{"compound": "4H-SiC", "system": "pair made of vanadium at the Si position and Mg at the Si position, 4H polytype, charge 0, spin 1/2, on the hexagonal site of Si and the quasi-cubic site of Si, about C1 symmetry, nucleus: Si with 4 C at 1.86 to 1.89 Å, 1.86 Å from the atom with the most spin", "method": "HSE06 hybrid DFT", "remark": "the isotropic part lacks core polarization", "principal ²⁹Si hyperfine value (smallest in size) [MHz]": 24.9, "principal ²⁹Si hyperfine value (middle in size) [MHz]": 25.2, "principal ²⁹Si hyperfine value (largest in size) [MHz]": 25.9}
{"compound": "zinc-blende SiGe", "space_group": "F-43m", "system": "Mn on Si's site, an ordered alloy, charge 0, spin 3/2, about C3v symmetry, nucleus: Si with 4 Ge at 2.37 to 2.40 Å, 4.01 Å from the atom with the most spin, mean of 3 alike", "method": "HSE06 hybrid DFT", "remark": "may be spin-contaminated; sensitive to the k-mesh; the isotropic part lacks core polarization", "principal ²⁹Si hyperfine value (smallest in size) [MHz]": -7.10, "principal ²⁹Si hyperfine value (middle in size) [MHz]": -7.20, "principal ²⁹Si hyperfine value (largest in size) [MHz]": -9.44}
{"compound": "diamond cubic Si", "space_group": "Fd-3m", "system": "pair made of interstitial Na and a substitutional Zn impurity, charge 0, spin 1/2, about Cs symmetry, nucleus: Si with 4 Si at 2.35 to 2.36 Å, 6.05 Å from the atom with the most spin, mean of 2 alike", "method": "HSE06 hybrid DFT", "remark": "probably depends on the cell's size; the isotropic part lacks core polarization", "principal ²⁹Si hyperfine value (smallest in size) [MHz]": -3.22, "principal ²⁹Si hyperfine value (middle in size) [MHz]": -3.52, "principal ²⁹Si hyperfine value (largest in size) [MHz]": -14.4}
{"compound": "β-Si3N4", "system": "pair made of Ge at the Si position and B at the Si position, charge 0, spin 1/2, about Cs symmetry, nucleus: Si with 4 N at 1.70 to 1.81 Å, 1.81 Å from the atom with the most spin", "method": "HSE06 hybrid DFT", "remark": "the isotropic part lacks core polarization", "principal ²⁹Si hyperfine value (smallest in size) [MHz]": 25.1, "principal ²⁹Si hyperfine value (middle in size) [MHz]": 25.4, "principal ²⁹Si hyperfine value (largest in size) [MHz]": 26.2}
{"compound": "α-quartz SiO2", "space_group": "P3221", "system": "S on O's site next to interstitial Na, charge 0, spin 1/2, about C1 symmetry, nucleus: Si with 3 O at 1.69 to 1.73 Å and 1 S at 2.24 Å, with the most spin", "method": "HSE06 hybrid DFT", "remark": "the isotropic part lacks core polarization", "principal ²⁹Si hyperfine value (smallest in size) [MHz]": -1286, "principal ²⁹Si hyperfine value (middle in size) [MHz]": -1296, "principal ²⁹Si hyperfine value (largest in size) [MHz]": -1423}